Computed values

| compound | system | method | remark | Ead (negative values indicate attraction to the surface) [eV] |
|---|---|---|---|---|
| H2S precursor or reactant on a dried a-SiO2 film surface with strained, exposed Si and 1.4 free OH/nm² | molecular adsorption, coverage 0.69 nm⁻² | r2SCAN+rVV10 | this method missed its lab check; one small patch, and a learned potential made the glass; the surface is metastable, as it has a lower form | -0.50 |
| WF6 on hydroxylated β-Ga2O3(010) with 5.8 nm⁻² terminal and 5.8 nm⁻² bridging OH | molecular adsorption, coverage 0.73 nm⁻² | ωB97M-V//r2SCAN+rVV10 | not checked against measurements; at best metastable, as a reacted form is lower in r2SCAN+rVV10; a bond of the surface opens | -1.24 |
| HCl adsorbed on Si(100)-(2×1) with one OH and one H per dimer, all OH on the same side of the row | molecular adsorption, coverage 0.85 nm⁻² | rev-vdW-DF2//r2SCAN+rVV10 | not checked against measurements | -0.52 |
| HfCl4 adsorbate on a hydroxylated monoclinic ZrO2(001) surface with a bridging OH coverage of 7.5 per nm² | molecular adsorption, coverage 0.93 nm⁻² | ωB97M-V//r2SCAN+rVV10 | not checked against measurements | -2.97 |